{"formula": "dimer-reconstructed Si(100)-(2×1) surface with each dimer atom capped by one H", "case": "etch step (*Ge)(*Si)(*SiH)SiH + HCl(g) → (*Si)(*SiH)SiHCl + *GeH (HCl breaking the Si-Ge back bond; Ge in place of one of the site's Si neighbours), A = 1.18 nm² per surface cell", "xc": "r²SCAN+rVV10", "remark": "not checked against measurements", "ΔE_ads before reaction (negative if bound) [eV]": -0.17, "E(product) − E(separated reactants) [eV]": -0.08}
{"formula": "alpha-cristobalite SiO₂ (101) surface, single silanol coverage 4.9 /nm²", "case": "reaction O-SiMe3* + AlMe2(OiPr) → O-AlMe(OiPr)* + SiMe4 (inhibitor's displacement; following O-H* + SiMe3(NMe2) → O-SiMe3* + HNMe2; the grafted Si is bonded to one O of the surface), lateral cell area of 1.63 nm²", "xc": "rev-vdW-DF2//r²SCAN+rVV10", "remark": "not checked against measurements", "adsorption energy of the reactant before it reacts (negative values mean binding) [eV]": -1.40, "net reaction energy including product desorption, from separated reactants to separated products [eV]": -1.14, "E(separated products, best site found) − E(separated reactants) [eV]": -1.46, "ΔE_rxn from the separated reactants to the adsorbed products, prior to desorption [eV]": -1.57, "desorption energy of the volatile product [eV]": 0.43}